DFT results

With transition-state theory on r2SCAN+rVV10, we obtain for the reaction Si2H6 → SiH2(SiH3)* + H* (opening one of the surface's Si-O bonds) on dried amorphous SiO2, with strained, exposed Si and 1.4 free OH per nm² (1.45 nm² cell, gas at 10 Pa) (remark: this method missed its lab check on sticking probabilities; a lower, reacted state exists; one patch of a glass that a learned potential made; the slab has a lower form) an Arrhenius activation energy of the reaction from the adsorbed state at 250 °C of 0.37 eV, a log10 of the forward prefactor in s⁻¹ at 250 °C, with the adsorbed state as the initial state of 10.7, a log10 of the surface reaction rate constant relative to the adsorbed state, k in s⁻¹, T = 250 °C of 7.2, a decadic logarithm of the reverse reaction rate constant, k in s⁻¹, at 250 °C of -2.5 and a log10(forward TOF / s⁻¹) at 250 °C, without the back reaction of -0.2.